We ran r2SCAN on the (Y_Ge + H_i) complex in α-quartz GeO2 (charge 0, C1 symmetry, atom: the defect's H, with 1 O as neighbours) and found that its single-atom (Einstein) wavenumber (stiffest axis, with all other atoms held) is 3335 cm-1, its single-atom (Einstein) wavenumber (middle axis, with all other atoms held) is 1097 cm-1 and its single-atom (Einstein) wavenumber (softest axis, with all other atoms held) is 579 cm-1.
When an ordered monolayer of the amine C6H7N (R-NH2 → RNH2*, R = phenyl) on bare Ni(111) substrate (3.21 molecules per nm², 1 per cell) is calculated with rev-vdW-DF2 (remark: this kind of calculation missed its lab check; such tilts were far too large), the tilt of the tails from the surface normal is 48 degrees.
We ran HSE06 on the (Ca_Ga + V_O) complex in monoclinic Ga2O3 (on the O site with 3 Ga neighbours at a mean 1.91 Å and the Ga site with 6 O neighbours at a mean 2.00 Å, net spin 1 μB at charge +2 and 0 μB at charge +1, in a metastable form at charge +2) and found that its transition level above valence band (+2/+1) is 0.24 eV and its transition level below conduction band (+2/+1) is 3.97 eV.
We ran LAK on r2SCAN geometries on an O atom (bonded to 3 In and 1 Zn; 1.74 Å from the defect) at interstitial H (charge -1; as a hydroxyl; nearest metals In at 2.4 Å, In at 2.5 Å, In at 2.6 Å, Zn at 2.6 Å and In at 2.9 Å) in a-In-Zn-O (cation ratio In:Zn = 2:1) (remark: such values missed their lab check; a learned potential made the glass; the structure isn't a minimum in HSE06; it may ionize in a larger cell; metals trap two of the electrons, and in HSE06 such forms are almost never as stable as charge +1; includes a lasting rearrangement of the glass) and found that its quadrupole coupling C_Q of ¹⁷O is -1.98 MHz.